Computed values

HSE run on orthorhombic gadolinium beryllium oxide Gd2BeO4 (Pnma, orthorhombic) finished: formation energy per atom = -3.33 eV/atom